Task: estimate the r2SCAN meta-GGA result for Mn2CuS4 [Fd-3m].
Answer: net magnetic moment μ 1.00 μB per atom

Q: What does HSE06 hybrid DFT give for BiLuO4 [P21/c]?
A: The theoretical direct band gap is 2.16 eV, the theoretical E_g^SOC is 2.15 eV and the theoretical minimum vertical band gap in the presence of SOC is 2.18 eV.